First-principles data

At the r2SCAN level, a neutral Pd-on-Ge antisite in La2Pd5Ge2 [P4/mmm] (36-atom cell, from the pure elements) shows a formation enthalpy of 0.27 eV.

According to r²SCAN+rVV10, a neutral iodine-on-gold antisite defect in Ba2AuO2I [#166] (24-atom supercell, referenced to the pure elements) (remark: doubtful: it includes the strain energy of another functional's geometry) has a formation enthalpy of -0.81 eV.